Calculations on cubic Sr3AuN (space group Pm-3m) with optB88-vdW yield an average DOS within approximately ±0.2 eV of the Fermi level of 0.542 states/eV per atom, an arithmetic mean of the Voigt and Reuss shear moduli of 26.31 GPa, an E_VRH of 66.18 GPa, an elastic stiffness coefficient c11 of 94.99 GPa, an elastic stiffness coefficient c12 of 20.79 GPa and an elastic stiffness coefficient c44 of 20.85 GPa.
Calculations on tetragonal TaPt (space group P4/nmm) (-1.5% biaxial strain in the (100) plane) with PBEsol+SOC yield an average DOS within approximately ±0.2 eV of the Fermi level of 0.486 states/eV per atom and an average Fermi velocity of 5.342 10⁵ m/s.
With DFT-PBEsol, we obtain for cubic TiIrCoAl (space group F-43m) (at 16 GPa) (remark: doubtful: the average over energy may be far from the value at the Fermi level itself, and can even change the other way) an average DOS within approximately ±0.2 eV of the Fermi level of 0.426 states/eV per atom and a spin polarisation of the electronic states near the Fermi level of 51.33 %.
Calculations on tetragonal HfZrInAl (space group P4mm) (on the lattice of HfTiInAl) with DFT (r2SCAN) yield an average DOS within approximately ±0.2 eV of the Fermi level of 0.632 states/eV per atom, an average Fermi velocity of 4.424 10⁵ m/s, a direction-averaged Drude plasma frequency of 4.958 eV, an intraband plasma frequency ω_p (E ∥ ab) of 5.716 eV, a ħω_p,c of 2.898 eV and a directionally averaged resistivity–mean free path product of 11.10 10⁻¹⁶ Ω m².
With r2SCAN-L, we obtain for tetragonal TiAu4 (space group I4/m) (+0.75% uniaxial strain along [100]) an average DOS within approximately ±0.2 eV of the Fermi level of 0.731 states/eV per atom, an E_strain of 0.212 meV/atom and a uniaxial stress (tension positive) of 0.527 GPa.
With DFT (r2SCAN), we obtain for hexagonal La2PdCuGe2 (space group P-6m2) an average DOS within approximately ±0.2 eV of the Fermi level of 0.488 states/eV per atom, a direction-averaged Drude plasma frequency of 2.926 eV, an intraband plasma frequency ω_p (E ∥ ab) of 3.541 eV, a ħω_p,c of 0.788 eV, a directionally averaged resistivity–mean free path product of 28.49 10⁻¹⁶ Ω m² and a ρ_0λ within the basal plane of 19.55 10⁻¹⁶ Ω m².
Calculations on tetragonal CoCuAl2 (space group P4/mmm) with DFT-PBEsol yield an average DOS within approximately ±0.2 eV of the Fermi level of 0.526 states/eV per atom, an average Fermi velocity of 4.458 10⁵ m/s, a spin polarisation of the electronic states near the Fermi level of -9.89 %, an arithmetic mean of the Voigt and Reuss shear moduli of 71.08 GPa, an E_VRH of 186.0 GPa and an elastic stiffness coefficient c11 of 294.3 GPa.
With HSE03, we obtain for antiperovskite tetramanganese nitride (space group Pm-3m) (at 6 GPa) an average DOS within approximately ±0.2 eV of the Fermi level of 0.630 states/eV per atom, a spin polarisation of the electronic states near the Fermi level of -83.74 % and a largest on-site spin moment of 4.171 Bohr magnetons. Experiment gives Mn4N (Pm-3m) at ambient pressure an ordered moment of 3.7 μB (for Mn, 300 K, corner Mn site, neutron diffraction).